EAM (force field) run on Fe [I4/mmm], +1.6% isotropic strain within the (001) plane (remark: doubtful: it relaxed to a cell whose proportions differ from the given one's by over 8%) finished: highest phonon frequency at q = 0 for the cell used in the calculation = 318.2 1/cm, strain energy = -1.842 meV per atom, average in-plane stress (tensile positive) = -6.792 GPa
PET-MAD-S 1.6+D3(BJ) (machine-learned potential) run on Sr2MgWO6 [P4/mbm] finished: highest phonon frequency at q = 0 for the cell used in the calculation = 865.1 1/cm, energy relative to the ordered I4/m structure = 205.7 meV per atom
PET-OMat-S (machine-learned potential) run on KTlTeCl6 [P42/mmc] finished: highest phonon frequency at q = 0 for the cell used in the calculation = 283.2 1/cm, energy relative to the ordered F-43m structure = 0.262 meV per atom
PET-MAD-S 1.6 (machine-learned potential) run on Sb [Pm-3m] finished: highest phonon frequency at q = 0 for the cell used in the calculation = 58.77 1/cm